Relaxed structures from a DFT study of Rh on Ge's site in GeO2 (P42/mnm)

They can include metastable forms and reference structures, such as a clean host or a free molecule. Learned potentials proposed many of the starting structures, and made any amorphous part.

A periodic cell (Ge47O96Rh, net moment 1 μB), relaxed in HSE06:
144
Lattice="0 8.8233 8.6103 8.8233 0 -8.6103 0 8.8233 -8.6103" pbc="T T T"
O 7.472 7.468 -14.349
O 7.971 9.676 -12.915
O 7.472 7.468 -11.482
Ge 4.41 8.821 -11.482
O 5.763 10.175 -11.486
O 7.472 11.884 -11.486
O 7.971 9.676 -10.053
Ge 6.617 11.029 -10.059
O 5.264 12.383 -10.053
O 7.977 5.276 -10.036
Ge 6.62 6.616 -10.044
O 5.264 7.966 -10.05
O 3.555 9.676 -10.05
O 7.971 14.092 -10.05
O 7.472 3.061 -8.588
Ge 4.411 4.412 -8.604
O 5.765 5.762 -8.609
O 3.058 7.47 -8.612
O 7.47 7.473 -8.611
Ge 0 8.823 -8.604
Ge 4.409 8.821 -8.616
O 5.763 10.174 -8.632
O 7.473 11.884 -8.632
O 7.971 0.852 -7.168
Ge 6.617 2.206 -7.161
O 5.264 3.559 -7.168
O 3.557 5.267 -7.173
O 7.971 5.269 -7.171
Ge 2.206 6.618 -7.176
Ge 6.615 6.619 -7.177
O 0.855 7.968 -7.173
O 5.258 7.959 -7.184
O 3.547 9.669 -7.184
O 7.976 9.67 -7.186
Ge 2.207 11.027 -7.177
Ge 6.618 11.029 -7.209
O 5.259 12.388 -7.186
O 7.978 14.1 -7.185
Ge 6.62 15.44 -7.177
O 5.746 10.158 -5.819
O 7.489 11.901 -5.82
Ge 4.403 13.244 -5.755
O 5.763 1.351 -5.734
O 3.056 3.06 -5.739
O 7.472 3.06 -5.734
Ge 4.411 4.413 -5.738
O 1.352 5.764 -5.739
O 5.763 5.767 -5.739
O 3.059 7.471 -5.739
O 7.471 7.475 -5.741
Ge 0.001 8.823 -5.738
Ge 4.409 8.821 -5.747
O 1.356 10.175 -5.739
O 3.063 11.883 -5.741
O 5.764 14.583 -5.741
Ge 6.617 2.206 -4.305
O 5.264 3.559 -4.305
O 3.557 5.267 -4.305
O 7.971 5.269 -4.305
Ge 2.206 6.618 -4.305
Ge 6.617 6.621 -4.305
O 0.855 7.968 -4.305
O 5.272 7.981 -4.305
O 3.569 9.683 -4.305
O 7.982 9.664 -4.305
Ge 2.209 11.028 -4.305
Rh 6.617 11.029 -4.305
O 0.857 12.383 -4.305
O 5.252 12.394 -4.305
O 3.558 14.088 -4.305
O 7.963 14.078 -4.305
Ge 6.618 15.437 -4.305
O 5.264 16.79 -4.305
O 3.056 3.06 -2.872
Ge 0.003 4.414 -2.863
Ge 4.411 4.413 -2.872
O 1.352 5.764 -2.871
O 5.763 5.767 -2.872
O 3.059 7.471 -2.871
O 7.471 7.475 -2.869
Ge 0.001 8.823 -2.872
Ge 4.409 8.821 -2.863
O 1.356 10.175 -2.872
O 3.063 11.883 -2.869
Ge 0.002 13.237 -2.872
Ge 4.402 13.244 -2.856
O 1.353 14.588 -2.871
O 5.764 14.583 -2.869
O 3.059 16.294 -2.871
O 5.746 10.158 -2.79
O 7.489 11.9 -2.791
Ge 2.205 2.208 -1.434
O 0.864 3.566 -1.426
O 3.557 5.267 -1.437
Ge 2.206 6.618 -1.434
Ge 6.615 6.619 -1.434
O 0.855 7.968 -1.437
O 5.257 7.959 -1.426
O 3.547 9.669 -1.426
O 7.976 9.671 -1.424
Ge 2.207 11.027 -1.434
Ge 6.617 11.029 -1.401
O 0.857 12.383 -1.439
O 5.259 12.388 -1.424
O 3.553 14.094 -1.43
Ge 2.206 15.441 -1.434
O 0.859 16.788 -1.43
O 1.351 1.353 0.001
O 3.061 3.059 -0.001
Ge 0.003 4.414 0.005
Ge 4.411 4.412 -0.006
O 1.353 5.765 0.001
O 5.765 5.762 -0.001
O 3.058 7.47 0.002
O 7.47 7.473 0.001
Ge 0 8.823 -0.006
Ge 4.409 8.821 0.006
O 1.351 10.177 -0.001
O 5.762 10.174 0.022
O 3.061 11.882 0.001
Ge 0.003 13.238 -0.006
O 1.353 14.588 -0.002
O 0.857 3.56 1.439
O 3.553 5.27 1.43
Ge 2.206 6.617 1.434
O 0.859 7.965 1.43
O 5.264 7.966 1.439
O 3.554 9.675 1.439
Ge 2.205 11.031 1.434
O 0.865 12.389 1.426
Ge 0.002 4.414 2.872
O 1.353 5.765 2.871
O 3.059 7.47 2.871
Ge 0.009 8.814 2.856
Ge 4.41 8.821 2.872
O 1.348 10.176 2.869
Ge 0.003 13.238 2.863
Ge 2.206 6.618 4.305
O 0.853 7.97 4.305
O 3.555 9.676 4.305
Ge 2.202 11.03 4.305
O 0.843 12.375 4.305
O 1.348 10.176 5.741
Ge 0.009 8.814 5.755

A periodic cell (Ge47O96Rh, charge +1, net moment 2 μB), relaxed in HSE06:
144
Lattice="0 8.8233 8.6103 8.8233 0 -8.6103 0 8.8233 -8.6103" pbc="T T T"
O 7.472 7.472 -14.346
O 7.97 5.267 -12.914
Ge 6.618 6.618 -12.904
O 5.267 7.97 -12.914
O 7.967 9.679 -12.891
O 7.47 7.47 -11.472
Ge 4.412 8.824 -11.481
O 5.759 10.179 -11.477
O 7.468 11.887 -11.477
Ge 8.822 13.235 -11.481
O 7.969 5.257 -10.044
Ge 6.616 6.616 -10.042
O 5.257 7.969 -10.044
O 3.546 9.678 -10.045
O 7.968 9.679 -10.037
Ge 6.616 11.031 -10.043
O 5.263 12.384 -10.043
O 7.969 14.1 -10.045
O 7.479 3.043 -8.61
Ge 4.412 4.411 -8.61
O 5.76 5.76 -8.61
O 3.043 7.479 -8.61
O 7.468 7.468 -8.61
Ge 4.413 8.827 -8.61
O 5.758 10.179 -8.61
O 7.467 11.888 -8.61
Ge 8.819 13.234 -8.61
Ge 6.591 2.233 -7.172
O 5.261 3.562 -7.176
O 3.562 5.261 -7.176
O 7.969 5.257 -7.177
Ge 2.233 6.59 -7.172
Ge 6.616 6.616 -7.179
O 5.257 7.969 -7.177
O 3.546 9.678 -7.176
O 7.968 9.679 -7.183
Ge 2.224 11.047 -7.154
Ge 6.616 11.031 -7.177
O 5.263 12.384 -7.177
O 7.969 14.1 -7.176
Ge 6.6 15.423 -7.154
O 7.967 0.856 -7.128
O 0.856 7.967 -7.129
O 5.767 1.352 -5.739
O 3.062 3.062 -5.744
O 7.472 3.056 -5.739
Ge 4.412 4.412 -5.732
O 1.352 5.767 -5.739
O 5.762 5.762 -5.744
O 3.056 7.472 -5.739
O 7.47 7.47 -5.749
Ge 0 8.823 -5.68
Ge 4.412 8.824 -5.739
O 1.352 10.175 -5.735
O 5.759 10.179 -5.744
O 3.063 11.886 -5.729
O 7.468 11.887 -5.744
Ge 4.412 13.235 -5.74
Ge 8.822 13.235 -5.739
O 5.761 14.584 -5.729
Ge 6.614 2.21 -4.299
O 5.265 3.558 -4.305
O 3.558 5.265 -4.305
O 7.97 5.267 -4.307
Ge 2.21 6.614 -4.299
Ge 6.618 6.618 -4.317
O 0.856 7.967 -4.281
O 5.267 7.97 -4.307
O 3.557 9.677 -4.304
O 7.967 9.679 -4.33
Ge 2.205 11.028 -4.294
Ge 6.614 11.033 -4.311
O 0.854 12.38 -4.304
O 5.265 12.381 -4.306
O 3.558 14.089 -4.306
Ge 2.21 15.437 -4.311
O 3.063 3.063 -2.881
Ge 0.001 4.412 -2.871
Ge 4.412 4.412 -2.87
O 1.356 5.759 -2.866
O 5.761 5.761 -2.881
O 3.064 7.468 -2.866
O 7.472 7.472 -2.875
Ge 4.412 8.822 -2.871
O 1.353 10.176 -2.861
O 5.767 10.175 -2.871
O 3.062 11.885 -2.866
O 7.472 11.879 -2.871
Ge 4.412 13.235 -2.878
O 1.352 14.591 -2.871
O 5.762 14.585 -2.866
O 3.056 16.295 -2.871
Ge 0 8.823 -2.847
Ge 2.224 2.224 -1.457
Ge 6.6 6.6 -1.457
O 7.967 9.679 -1.482
O 0.856 16.791 -1.482
O 0.854 3.546 -1.434
O 3.561 5.263 -1.433
Ge 2.207 6.616 -1.433
O 0.856 7.968 -1.427
O 5.277 7.969 -1.434
O 3.566 9.678 -1.433
Ge 2.207 11.03 -1.432
Ge 6.591 11.056 -1.438
O 0.854 12.389 -1.433
O 5.261 12.385 -1.435
O 3.562 14.085 -1.435
Ge 2.233 15.413 -1.438
Rh 0 0 0
O 1.356 1.356 0
O 3.053 3.053 0
Ge 0.004 4.413 0
Ge 4.412 4.412 0
O 1.356 5.758 0
O 5.771 5.771 0
O 3.065 7.467 0
O 7.467 7.467 0
Ge 0 8.823 0
Ge 4.41 8.819 0
O 1.355 10.178 0
O 5.78 10.168 0
O 3.063 11.886 0
O 1.344 14.603 0
O 0.854 3.546 1.434
O 3.561 5.263 1.433
Ge 2.207 6.616 1.433
O 0.856 7.968 1.427
O 5.277 7.969 1.434
O 3.566 9.677 1.433
Ge 2.207 11.03 1.432
O 0.854 12.389 1.433
Ge 0 8.823 2.847
Ge 0.001 4.412 2.871
O 1.356 5.759 2.866
O 3.064 7.468 2.866
Ge 4.412 8.822 2.871
O 1.353 10.176 2.861
O 0.856 7.967 4.281
O 3.557 9.677 4.304
Ge 2.205 11.028 4.294
O 0.854 12.38 4.304
Ge 0 8.823 5.68
O 1.351 10.175 5.735

A periodic cell (Ge47O96Rh, net moment 1 μB), relaxed in HSE06:
144
Lattice="0 8.8233 8.6103 8.8233 0 -8.6103 0 8.8233 -8.6103" pbc="T T T"
O 7.465 7.464 -14.341
O 7.97 5.267 -12.916
Ge 6.617 6.617 -12.911
O 5.268 7.971 -12.916
O 7.968 9.678 -12.895
Ge 8.821 4.41 -11.483
O 7.47 7.469 -11.474
Ge 4.41 8.821 -11.483
O 5.76 10.178 -11.477
O 7.469 11.886 -11.477
O 7.969 5.262 -10.045
Ge 6.617 6.616 -10.045
O 5.263 7.969 -10.045
O 3.554 9.676 -10.048
O 7.968 9.678 -10.041
Ge 6.616 11.031 -10.044
O 5.265 12.382 -10.045
O 7.97 14.092 -10.048
O 7.478 3.048 -8.612
Ge 4.412 4.411 -8.612
Ge 8.822 4.408 -8.612
O 5.763 5.763 -8.612
O 3.049 7.477 -8.612
O 7.47 7.469 -8.612
Ge 4.408 8.822 -8.612
O 5.76 10.177 -8.611
O 7.47 11.885 -8.612
Ge 6.615 2.208 -7.169
O 5.266 3.558 -7.177
O 3.558 5.265 -7.177
O 7.969 5.262 -7.178
Ge 2.209 6.615 -7.169
Ge 6.617 6.616 -7.178
O 5.262 7.969 -7.178
O 3.554 9.676 -7.175
O 7.968 9.678 -7.182
Ge 2.215 11.038 -7.163
Ge 6.616 11.03 -7.179
O 5.265 12.382 -7.178
O 7.97 14.092 -7.175
Ge 6.609 15.432 -7.163
O 7.952 0.871 -7.097
O 0.872 7.952 -7.097
O 5.753 1.36 -5.732
O 3.061 3.06 -5.744
O 7.463 3.07 -5.732
Ge 4.412 4.411 -5.74
Ge 8.821 4.41 -5.74
O 1.36 5.753 -5.732
O 5.763 5.763 -5.744
O 3.071 7.463 -5.732
O 7.47 7.469 -5.749
Ge 0 8.823 -5.708
Ge 4.41 8.821 -5.74
O 1.359 10.182 -5.73
O 5.76 10.178 -5.746
O 3.065 11.887 -5.736
O 7.47 11.886 -5.746
Ge 4.412 13.235 -5.741
O 5.759 14.582 -5.736
Ge 6.615 2.208 -4.301
O 5.265 3.559 -4.305
O 3.559 5.264 -4.305
O 7.97 5.267 -4.307
Ge 2.209 6.615 -4.301
Ge 6.617 6.617 -4.312
O 0.856 7.968 -4.284
O 5.268 7.971 -4.307
O 3.556 9.675 -4.305
O 7.968 9.678 -4.328
Ge 2.206 11.029 -4.301
Ge 6.615 11.031 -4.312
O 0.853 12.38 -4.305
O 5.265 12.382 -4.308
O 3.559 14.087 -4.308
O 3.065 3.064 -2.876
Ge 4.412 4.411 -2.872
O 1.354 5.76 -2.867
O 5.759 5.759 -2.876
O 3.064 7.469 -2.867
O 7.465 7.464 -2.882
Ge 0 8.823 -2.858
Ge 4.413 8.825 -2.872
O 1.354 10.177 -2.864
O 5.753 10.184 -2.881
O 3.061 11.883 -2.869
O 7.464 11.893 -2.881
Ge 0.002 13.236 -2.873
Ge 4.412 13.235 -2.873
O 1.36 14.576 -2.881
O 5.763 14.586 -2.869
O 3.071 16.286 -2.881
Ge 2.215 2.214 -1.45
Ge 6.609 6.608 -1.45
O 7.952 9.694 -1.515
O 0.872 16.775 -1.516
O 0.854 3.554 -1.437
O 3.559 5.264 -1.434
Ge 2.208 6.616 -1.434
O 0.855 7.969 -1.43
O 5.27 7.97 -1.437
O 3.561 9.677 -1.435
Ge 2.207 11.03 -1.434
Ge 6.615 11.032 -1.443
O 0.855 12.385 -1.435
O 5.266 12.381 -1.435
O 3.558 14.088 -1.435
Ge 2.208 15.438 -1.443
Rh 0 0 -0.001
O 1.365 1.365 -0.001
O 3.059 3.058 -0.001
Ge 4.412 4.411 -0.001
O 1.353 5.761 -0.001
O 5.765 5.765 -0.001
O 3.063 7.469 -0.001
O 7.459 7.457 -0.001
Ge 0 8.823 -0.001
Ge 4.415 8.824 -0.001
O 1.353 10.177 -0.001
O 5.775 10.169 -0.001
O 3.061 11.883 -0.001
Ge 0.001 13.238 -0.001
O 1.346 14.598 -0.001
O 0.854 3.554 1.435
O 3.559 5.264 1.432
Ge 2.208 6.616 1.432
O 0.855 7.969 1.428
O 5.27 7.97 1.435
O 3.561 9.677 1.432
Ge 2.207 11.03 1.432
O 0.855 12.385 1.432
O 1.354 5.76 2.864
O 3.064 7.468 2.864
Ge 0 8.823 2.855
Ge 4.413 8.825 2.87
O 1.353 10.177 2.862
Ge 0.002 13.236 2.87
Ge 2.209 6.614 4.298
O 0.856 7.968 4.282
O 3.556 9.676 4.303
Ge 2.206 11.029 4.298
O 0.853 12.38 4.303
Ge 0 8.823 5.705
O 1.359 10.182 5.728

A periodic cell (Ge47O96Rh, charge -1), relaxed in HSE06:
144
Lattice="0 8.8233 8.6103 8.8233 0 -8.6103 0 8.8233 -8.6103" pbc="T T T"
O 7.475 7.472 -14.349
O 5.267 7.969 -12.916
O 7.969 9.677 -12.916
Ge 8.808 4.395 -11.472
O 7.475 7.472 -11.483
Ge 4.409 8.82 -11.483
O 5.764 10.175 -11.486
O 7.472 11.883 -11.486
O 7.972 9.675 -10.051
Ge 6.618 11.029 -10.054
O 5.264 12.382 -10.051
O 7.985 5.288 -10.03
Ge 6.623 6.617 -10.045
O 5.267 7.969 -10.049
O 3.558 9.678 -10.049
O 7.968 14.088 -10.049
O 7.472 3.06 -8.59
O 5.766 5.761 -8.612
O 3.058 7.469 -8.614
O 7.469 7.473 -8.611
Ge 4.411 8.822 -8.616
O 5.763 10.174 -8.632
O 3.062 11.88 -8.611
O 7.472 11.883 -8.632
O 5.766 14.584 -8.611
O 7.971 0.852 -7.171
Ge 6.618 2.205 -7.169
O 5.264 3.559 -7.171
O 3.558 5.265 -7.177
O 7.968 5.265 -7.173
Ge 2.206 6.617 -7.173
Ge 6.613 6.617 -7.177
O 5.25 7.946 -7.192
O 0.854 7.969 -7.177
O 3.535 9.661 -7.192
O 7.981 9.665 -7.186
Ge 2.206 11.024 -7.177
Ge 6.618 11.029 -7.191
O 5.254 12.392 -7.186
O 7.985 14.111 -7.192
Ge 6.623 15.44 -7.177
Ge 4.428 8.839 -5.751
O 5.735 10.146 -5.846
O 7.5 11.911 -5.846
Ge 8.808 13.219 -5.751
O 5.764 1.351 -5.736
O 3.061 3.062 -5.739
O 7.472 3.059 -5.736
Ge 4.411 4.412 -5.741
O 1.351 5.762 -5.74
O 5.761 5.762 -5.739
O 3.061 7.472 -5.74
O 7.472 7.46 -5.747
Ge 0.001 8.822 -5.741
O 1.351 10.172 -5.739
O 3.049 11.883 -5.747
Ge 4.406 13.24 -5.74
O 5.764 14.597 -5.747
O 3.558 0.855 -4.306
Ge 6.618 2.205 -4.306
O 5.266 3.557 -4.306
O 3.558 5.265 -4.306
O 7.968 5.265 -4.306
Ge 2.206 6.617 -4.306
Ge 6.614 6.626 -4.306
O 0.854 7.969 -4.306
O 5.27 7.976 -4.306
O 8.022 9.624 -4.306
O 3.565 9.681 -4.306
Ge 2.215 11.025 -4.306
Rh 6.618 11.029 -4.306
O 0.854 12.379 -4.306
O 5.213 12.433 -4.306
O 3.537 14.11 -4.306
O 7.965 14.082 -4.306
Ge 6.621 15.432 -4.306
O 3.061 3.062 -2.873
Ge 4.411 4.412 -2.871
O 1.351 5.762 -2.872
O 5.761 5.762 -2.873
O 3.061 7.472 -2.872
O 7.472 7.46 -2.865
Ge 0.001 8.822 -2.871
Ge 4.428 8.839 -2.861
O 1.351 10.172 -2.873
O 3.049 11.883 -2.865
Ge 0.003 13.237 -2.872
Ge 4.406 13.24 -2.872
O 1.35 14.584 -2.866
O 5.764 14.597 -2.865
O 3.062 16.296 -2.866
O 5.735 10.146 -2.766
O 7.5 11.911 -2.766
Ge 2.206 2.21 -1.435
O 0.877 3.573 -1.42
O 3.558 5.265 -1.435
Ge 2.206 6.617 -1.439
Ge 6.613 6.617 -1.435
O 5.25 7.946 -1.42
O 0.854 7.969 -1.435
O 3.535 9.661 -1.42
O 7.981 9.665 -1.426
Ge 2.206 11.024 -1.435
Ge 6.618 11.029 -1.421
O 0.854 12.379 -1.439
O 5.254 12.392 -1.426
O 3.552 14.094 -1.436
Ge 2.206 15.44 -1.435
O 0.86 16.787 -1.436
O 1.35 1.354 -0.001
Ge 0.001 4.412 0.004
Ge 4.411 4.412 0.001
O 1.354 5.765 0.002
O 3.058 7.469 0.002
O 7.469 7.473 -0.001
Ge 0.001 8.822 0.001
Ge 4.411 8.822 0.004
O 1.35 10.177 0
O 5.763 10.174 0.02
O 3.062 11.88 -0.001
Ge 0.001 13.236 -0.005
Ge 4.411 13.235 -0.003
O 1.354 14.588 -0.003
O 0.854 3.556 1.437
O 3.552 5.271 1.434
Ge 2.206 6.617 1.434
O 0.86 7.963 1.434
O 5.267 7.969 1.437
O 3.558 9.678 1.437
Ge 2.206 11.034 1.433
O 0.877 12.396 1.419
Ge 0.003 4.414 2.871
O 1.35 5.761 2.865
O 3.062 7.473 2.865
Ge 0.006 8.817 2.87
Ge 4.409 8.82 2.871
O 1.363 10.175 2.863
Ge 2.206 6.617 4.304
O 0.875 7.948 4.304
Ge 2.197 11.032 4.304
O 0.847 12.376 4.304
Ge 0.006 8.817 5.739
O 1.363 10.175 5.745
Ge 0.001 8.822 8.608
